Relaxed structures from a DFT study of the gas-phase protolysis In(CH3)2I + HI → In(CH3)I2 + CH4

They can include metastable forms and fragments. Learned potentials proposed many of the starting structures.

A free molecule (1 C, 3 H, 2 I and 1 In atoms, singlet), relaxed in ωB97X-D3(BJ):
7
pbc="F F F"
In 0.576 -0.763 -0.096
C -0.696 0.925 0.099
H -0.427 1.693 -0.639
H -0.589 1.339 1.112
H -1.742 0.618 -0.045
I 2.712 -0.799 -1.606
I 0.166 -3.012 1.176
